Calculated properties

Task: estimate the r2SCAN result for a Si_Al center (site 3 of 3) in Al3GaMg2O8 (P1, No. 1) (1 in 6).
Answer: lattice constant a 3.099 Å, lattice constant b 5.366 Å, lattice constant c 8.699 Å, mean distance from the doped site to its 6 nearest neighbours 1.901 Å and change in volume per atom 1.298 %

Task: estimate the r2SCAN result for an O_N center in lithium nitride hydride (C2/c, No. 15) (1 in 4).
Answer: net spin moment of the cell 1 μB and largest spin moment on one atom 0.024 μB

Q: What does PET-OMAD-S (machine-learned potential) give for Mo2WTa2 (Fmmm, No. 69)?
A: The shear modulus (Hill average) is 72.44 GPa, the Young's modulus (Hill average) is 196.6 GPa, the Poisson's ratio (Hill average) is 0.357, the longitudinal speed of sound in a polycrystal is 4.648 km/s, the transverse speed of sound in a polycrystal is 2.194 km/s and the elastic Debye temperature is 290.0 K.

Task: estimate the PBE result for the AlZn(11-20) surface (R-3m, No. 166) (5.7 Å film).
Answer: surface energy 0.81 J/m2

Task: estimate the PBE result for the GeSiO4(100) surface (Cmmm, No. 65) (9.2 Å film).
Answer: mean distance to the nearest neighbour 1.784 Å, distance between the film's outermost nuclei 8.650 Å and shortest distance between two atoms 1.708 Å

Q: What does r2SCAN give for As substituting for Si (site 1 of 8) in HfW2TiSi4 (Pm) (1 in 16)?
A: The lattice constant a is 6.096 Å, the lattice constant b is 4.048 Å, the lattice constant c is 9.774 Å, the mean distance from the doped site to its 9 nearest neighbours is 2.657 Å and the change in volume per atom is 0.659 %.

Q: What does HSE06@PBE give for a sheet of Mo2S3Se (P21/m) (1 layer) (remark: doubtful)?
A: The ionization energy is 6.10 eV.

Q: What does PBEsol give for a (001)-oriented slab of CoFe2O3 (about 13 Å thick, with Sn for the outermost Fe)?
A: The density of states within about 0.2 eV of the Fermi level is 0.464 states/eV per atom, the spin polarisation near the Fermi level is -77.07 % and the largest spin moment on one atom is 3.639 μB.